First-principles data

formula  space group  system  theory  result  experiment
K2Mn3CuP3  Ama2  -  DFT-r2SCAN  magnetic moment 0.0 μB per atom  -
Cs<sub>2</sub>AgGaBr<sub>6</sub>  P-3m1  -  HSEsol  formation energy -1.3 eV per atom  -
Ca<sub>3</sub>V<sub>2</sub>O<sub>8</sub> (tricalcium divanadate)  R-3m  -  DFT-HSE06  theoretical least direct gap 5.28 eV  Ca3V2O8 (R3c): optical gap = 3.5 eV (fundamental absorption boundary, optical absorption)
Zr<sub>2</sub>CS (zirconium sulfocarbide)  R-3m  -  DFT-r2SCAN  bulk modulus 172 GPa  Zr2CS (MAX 211): bulk modulus = 186 GPa (anvil cell compression)
Ti<sub>2</sub>RuBeP<sub>2</sub>  P-4m2  -  r²SCAN+rVV10  formation energy -1.0 eV per atom  -
CaMgRhH5  P4/nmm  -  DD-r²SCANH with spin-orbit coupling  excess of the least direct gap over the band gap by DD-r2SCANH 0.85 eV  -
RbCu<sub>2</sub>Br<sub>3</sub>  Cmcm  compare: mixture  DFT-PBE  volume in PBE 30.29 Å³ per atom; formation energy in PBE -0.780 eV per atom  -
Cs<sub>2</sub>LiAuF<sub>6</sub>  P4/mmm  -  DFT-r2SCAN  magnetic moment 0.0 μB per atom  -
CsBaNbO<sub>4</sub>  Cmcm  -  DFT-PBE  density 4.63 g/cm³; energy above competing phases -61 meV/atom; cohesive energy 5.79 eV/atom  -
beta-zirconium nitride iodide  -  -  r²SCAN+D3  density 6.10 g/cm³; energy above competing phases 16 meV/atom  ZrNI (FeOCl type, Pmmn): density = 5.31 g/cm³ (X-ray density, X-ray powder diffraction)
LaCuOSe  P4/nmm  -  DFT-r2SCAN  magnetic moment 0.0 μB per atom  -
Zr<sub>2</sub>Hg<sub>3</sub>Ge<sub>2</sub>Te<sub>2</sub>  I4/mmm  -  DFT-r2SCAN  energy above competing phases 12 meV/atom; states at Fermi level 0.23 per eV per atom  -
EuNiGe  P2<sub>1</sub>/c  -  DFT-r2SCAN  formation energy -0.6 eV per atom  -
Mg<sub>2</sub>Ni<sub>3</sub>Be  P6<sub>3</sub>/mmc  -  DFT-r2SCAN  density 5.26 g/cm³; cohesive energy 3.75 eV/atom; states at Fermi level 0.51 per eV per atom  -
Rb<sub>2</sub>TlYF<sub>6</sub>  Fm-3m  -  r²SCAN0  magnetic moment 0.0 μB per atom  -
Rb<sub>2</sub>WS<sub>4</sub> (rubidium tetrathiotungstate)  P2<sub>1</sub>/m  -  DFT-r2SCAN  energy given off on taking up O2 4.41 eV per molecule; mass that the first step takes up as O2 22.1 %  -